Simulation summary

compound	symmetry	theory	result	experiment
NaKTeO3	P-3	r²SCAN	in-plane electron effective mass m*ab 1.2 m0; effective electron mass in the c direction 4.0 m0	-
CsSrTiI6	P1	r²SCAN+U+rVV10	me* at 6° from b 3.7 m0; electron m* at 2° relative to the a axis 9.0 m0; electron effective mass along a direction 6° from the reciprocal axis c* 27 m0	-
InBiNa4O6	C2	r²SCAN	electron m* at 9° relative to the a axis 0.39 m0; effective mass of electrons along the crystallographic b axis 0.40 m0; electron effective mass along a direction 9° from the reciprocal axis c* 0.45 m0	-
ZrGaF5	C2/c	r²SCAN	effective electron mass in the c direction 1.6 m0	-
RbKTlCl3	P21/m	r²SCAN+rVV10	effective mass of electrons along the crystallographic b axis 0.49 m0; electron effective mass me* along the a direction 6.2 m0	-
Mo2VCrO6	R3	r²SCAN+U	in-plane electron effective mass m*ab 15 m0	-
HoCuW2O8	P2/c	r²SCAN	effective mass of electrons along the crystallographic b axis 2.2 m0; electron effective mass at 3° from [10−1] 2.8 m0; electron mass in a direction 22° away from the perpendicular to the b–c plane 8.2 m0	-
Sc2O2Se	I4/mmm	r²SCAN	in-plane electron effective mass m*ab 1.8 m0	-
Gd3BiRu4O14	R-3m	r²SCAN	in-plane electron effective mass m*ab 2.7 m0; effective electron mass in the c direction 1.8 m0	-
TlCuB2F8	R-3	r²SCAN	in-plane electron effective mass m*ab 0.82 m0; effective electron mass in the c direction 0.60 m0	-
NaCuInCl6	C2	r²SCAN+rVV10	effective mass of electrons along the crystallographic b axis 5.8 m0	-
C8H14N2O7S2	P2/c	r²SCAN+rVV10	effective mass of electrons along the crystallographic b axis 4.7 m0	-
Ta3Bi7O18	C2/m	r²SCAN	effective mass of electrons along the crystallographic b axis 1.0 m0; electron effective mass along a direction 5° from the reciprocal axis c* 6.5 m0; electron m* at 5° relative to the a axis 9.0 m0	-
Ca3Li4Ge2N6	C2/m	r²SCAN	effective mass of electrons along the crystallographic b axis 0.36 m0; electron effective mass along a direction 5° from the reciprocal axis c* 1.2 m0; electron m* at 5° relative to the a axis 5.0 m0	-
In2Te3	P6_1	r²SCAN+rVV10	in-plane electron effective mass m*ab 0.53 m0; effective electron mass in the c direction 1.7 m0	In2Te3 (α, F-43m): electron mass 0.7 m_e (density-of-states); In2Te3 (α, cubic, F-43m): electron mass 0.7 m_e
NiZnF5	P2_1/c	r²SCAN+U	electron mass in a direction 23° away from the perpendicular to the b–c plane 1.9 m0; effective mass of electrons along the crystallographic b axis 2.5 m0	-
Sr5ZrTi4O15	R-3m	r²SCAN	in-plane electron effective mass m*ab 0.78 m0; effective electron mass in the c direction 0.81 m0	-
FrPu2Cl6	C2/m	r²SCAN+rVV10	effective mass of electrons along the crystallographic b axis 10 m0; electron effective mass me* along the a direction 27 m0	-
Pb2As2O7	C2/m	r²SCAN	electron m* at 11° relative to the a axis 0.34 m0; effective mass of electrons along the crystallographic b axis 0.64 m0; electron effective mass along a direction 11° from the reciprocal axis c* 0.71 m0	-
Ga2CaS4	Cccm	r²SCAN	electron effective mass me* along the a direction 0.36 m0; effective electron mass in the c direction 0.56 m0; effective mass of electrons along the crystallographic b axis 0.82 m0	-
Ac2CN3I	Cmmm	r²SCAN	effective electron mass in the c direction 0.59 m0; electron effective mass me* along the a direction 1.3 m0; effective mass of electrons along the crystallographic b axis 1.4 m0	-
Tl2GeOS2	P-1	r²SCAN+rVV10	electron effective mass m* along a direction tilted 24° from the reciprocal axis b* 0.32 m0; electron m* at 17° relative to the a axis 0.71 m0; electron effective mass at 22° from [1−1−1] 1.2 m0	-
Mn2PO4Cl	Pna2_1	r²SCAN+U	effective mass of electrons along the crystallographic b axis 0.45 m0; effective electron mass in the c direction 0.47 m0; electron effective mass me* along the a direction 0.48 m0	-
CrScLa2Se6	P2_1/c	r²SCAN	effective mass of electrons along the crystallographic b axis 0.62 m0; electron m* at 8° relative to the a axis 0.84 m0; electron effective mass along a direction 8° from the reciprocal axis c* 1.9 m0	-
PrOF	R-3m	r²SCAN	in-plane electron effective mass m*ab 0.81 m0	-
Gd2O2CN2	P6_3/mmc	r²SCAN	in-plane electron effective mass m*ab 4.5 m0; effective electron mass in the c direction 18 m0	-
LiFeSe2O6	I-42d	r²SCAN+U	effective electron mass in the c direction 12 m0	-
In2CdI2Cl2	C2/m	r²SCAN+rVV10	effective mass of electrons along the crystallographic b axis 0.46 m0; electron m* at 15° relative to the a axis 0.83 m0; electron effective mass along a direction 15° from the reciprocal axis c* 1.6 m0	-
MgPTe3	R-3	r²SCAN+rVV10	in-plane electron effective mass m*ab 0.48 m0; effective electron mass in the c direction 12 m0	-
TlRb3Cs2F6	C2/m	r²SCAN	effective mass of electrons along the crystallographic b axis 0.43 m0; electron effective mass along a direction 4° from the reciprocal axis c* 6.6 m0; electron m* at 4° relative to the a axis 18 m0	-
Cr3Sr8N8	C2/m	r²SCAN	electron mass in a direction 15° away from the perpendicular to the b–c plane 7.1 m0; effective mass of electrons along the crystallographic b axis 8.0 m0; electron m* at 15° relative to the c axis 19 m0	-
Ba3Al2N4	Pnna	r²SCAN	effective mass of electrons along the crystallographic b axis 0.39 m0; effective electron mass in the c direction 0.78 m0; electron effective mass me* along the a direction 0.91 m0	-